Calculated properties

Task: estimate the HSE result for P<sub>C</sub> in TaMo<sub>3</sub>C<sub>2</sub>N<sub>2</sub> [P-6m2] (1 in 8).
Answer: substitutional energy 0.0 eV

Task: estimate the MS-B86bl result for In<sub>Sr</sub> in antiferrodistortive strontium titanate (1 in 8) (remark: doubtful: it includes the strain energy of another functional's geometry).
Answer: substitutional energy 6.2 eV

Q: What does MS-B86bl give for Ge substituting for Au in L12 AuCu3 [Pm-3m] (1 in 8) (remark: doubtful: it includes the strain energy of another functional's geometry)?
A: The substitutional energy is 0.3 eV.

Q: What does r2SCAN+SOC give for Li<sub>Au</sub> in SrAuSi [P-6m2] (1 in 8)?
A: The substitutional energy is 1.5 eV.

Task: estimate the LDA result for Cd<sub>Ga</sub> (site 3 of 4) in Ga<sub>4</sub>AlPSb<sub>4</sub> [R3m] (1 in 12) (remark: doubtful: it includes the strain energy of another functional's geometry).
Answer: substitutional energy 0.7 eV

Task: estimate the HSE result for Cd<sub>Mg</sub> (site 2 of 5) in Mg<sub>14</sub>InSn [P4/mmm] (1 in 28).
Answer: substitutional energy -0.3 eV

Task: estimate the GGA-PBEsol result for Ce<sub>Gd</sub> in hexagonal gadolinium oxide [P-3m1] (1 in 12).
Answer: substitutional energy 0.8 eV

Q: What does MACE-MPA-0 (machine-learned potential) give for Cl<sub>O</sub> (site 1 of 2) in ScGe<sub>2</sub>TaO<sub>8</sub> [I-4m2] (1 in 32)?
A: The substitutional energy is 3.0 eV.

Task: estimate the HSE result for Na<sub>Sr</sub> in Sr<sub>2</sub>AgAuO<sub>4</sub> [C2/m] (1 in 6) (remark: doubtful: it includes the strain energy of another functional's geometry).
Answer: substitutional energy 4.5 eV

Task: estimate the HSE result for Hg substituting for Au in AuNiSb [F-43m] (1 in 8) (remark: doubtful).
Answer: substitutional energy 0.1 eV

Q: What does r2SCAN+rVV10 give for Si<sub>O</sub> (next to 2 Mg and 2 Ti) in karrooite (magnesium dititanate) [Cmcm] (1 in 30)?
A: The substitutional energy is 10.9 eV.

Q: What does PET-OMAD-S (machine-learned potential) give for Pb substituting for Ir in B2 IrAl [Pm-3m] (1 in 16)?
A: The substitutional energy is 5.1 eV.

Q: What does LAK give for Si substituting for Al (site 2 of 3) in InAl3N2P2 [P3m1] (1 in 12) (remark: doubtful: it includes the strain energy of another functional's geometry)?
A: The substitutional energy is 2.8 eV.

Q: What does LDA give for Se substituting for O (next to 1 Nb and 2 Ru) in RuNbO4 [P-421m] (1 in 16) (remark: doubtful: it includes the strain energy of another functional's geometry)?
A: The substitutional energy is 5.0 eV.

Q: What does HSE give for Nb<sub>Ta</sub> (site 3 of 3) in ZrTa<sub>5</sub>Al<sub>2</sub>C<sub>4</sub> [P-3m1] (1 in 20)?
A: The substitutional energy is 0.1 eV.

Task: estimate the GGA-PBEsol result for Sn<sub>Zr</sub> (8-fold site) in Zr<sub>3</sub>GeO<sub>8</sub> [I-42m] (1 in 12).
Answer: substitutional energy 6.1 eV

Task: estimate the r²SCAN result for P<sub>Ge</sub> in GeSi<sub>7</sub> [C2/m] (1 in 6) (remark: doubtful).
Answer: substitutional energy 0.4 eV

Q: What does GGA-PBEsol give for I substituting for Te (3-fold site) in Cs2BaCd2Te4 [P-1] (1 in 12) (remark: doubtful)?
A: The substitutional energy is 0.3 eV.

Q: What does HSE give for Sb<sub>Ge</sub> (9-fold site) in Pd<sub>3</sub>Ni<sub>4</sub>Ge<sub>4</sub> [Imm2] (1 in 12)?
A: The substitutional energy is 0.5 eV.

Q: What does r²SCAN give for Sb<sub>Cr</sub> (site 1 of 2) in Cr<sub>3</sub>C<sub>2</sub> (chrome carbide) [Cmcm] (1 in 18) (remark: doubtful)?
A: The substitutional energy is 6.3 eV.

Q: What does r2SCAN+SOC give for In substituting for Ti in TiS [P63/mmc] (1 in 18)?
A: The substitutional energy is 4.2 eV.

Q: What does r2SCAN-L give for Lu<sub>La</sub> in La<sub>2</sub>Ir<sub>4</sub>CuP<sub>3</sub> [P-4m2] (1 in 6) (remark: doubtful: it includes the strain energy of another functional's geometry)?
A: The substitutional energy is 0.6 eV.

Q: What does GGA-PBEsol give for In substituting for Mg (site 1 of 3) in SrMg6Ga2 [P4/mmm] (1 in 24)?
A: The substitutional energy is -0.4 eV.

Task: estimate the r2SCAN+rVV10 result for Sn substituting for Ta in TaSi2 [P3112] (1 in 9) (remark: doubtful: it includes the strain energy of another functional's geometry).
Answer: substitutional energy 5.6 eV